Calculated properties

Formula, Space group, Theory, Remark, Density of electronic states g(E) within roughly 0.2 eV on either side of the Fermi level [states/eV per atom]
Ti₃TeSe, Cmcm, LDA, doubtful, 0.699